DFT results

Formula & Space group & System & Functional & Mean transverse strain [%] \\
\hline
zinc silicon nitride & R$\bar{3}$m, #166 & +0.8% uniaxial strain parallel to [0001] & PBEsol & -0.117 \\
SnHgS2 & P3m1 & +1.5% uniaxial strain along [11-20] & HSE06 & -0.743 \\
InGaAl2O6 & R-3 & +0.5% uniaxial strain along [0001] & r2SCAN & -0.073 \\
geikielite (magnesium titanium trioxide) & - & -2.4% uniaxial strain parallel to [1$\bar{1}$00] & r2SCAN & 0.711 \\
MgHgGe$_2$As$_4$ & I$\bar{4}$, #82 & -2.4% uniaxial strain parallel to [001] & r2SCAN & 0.858 \\
GeBi$_2$Te$_4$ & R$\bar{3}$m, #166 & -0.75% uniaxial strain parallel to [1$\bar{1}$00] & r2SCAN+rVV10 & 0.244 \\
potassium lanthanum sulfide & R$\bar{3}$m, #166 & +3% uniaxial strain parallel to [1$\bar{1}$00] & r2SCAN & -0.781 \\
barium aluminum oxide & C2, #5 & -2.4% uniaxial strain parallel to [001] & PBEsol & 0.970 \\
InAu$_2$Sb & R$\bar{3}$m, #166 & +0.8% uniaxial strain parallel to [1$\bar{1}$00] & r2SCAN & -0.373 \\
Cd$_3$HgSTe$_3$ & P3m1, #156 & -0.5% uniaxial strain parallel to [11$\bar{2}$0] & r2SCAN & 0.170 \\
ScGaAlN$_3$ & P3m1, #156 & -0.5% uniaxial strain parallel to [1$\bar{1}$00] & r2SCAN & 0.114 \\
ZrPtSe2Te2 & P3m1 & +1.5% uniaxial strain along [11-20] & r2SCAN+D3(BJ) & -0.445 \\
SnBi$_4$S$_7$ & P$\bar{3}$m1, #164 & -2.4% uniaxial strain parallel to [11$\bar{2}$0] & r2SCAN+rVV10 & 0.805 \\
LaAgOSe & P4/nmm, #129 & -2% uniaxial strain parallel to [001] & r2SCAN & 0.526 \\